Simulation summary

Formula, System, Functional, Average volume per cation [Å³], Ratio of lattice constants c/a
"layered hexagonal GaN co-doped with 12.5 cat% Ca and 12.5 cat% Zr, held flat", "no applied stress, one SQS realization with cell contents Ga₃₆Ca₆Zr₆N₄₈", r²SCAN+rVV10, 24.17, 1.362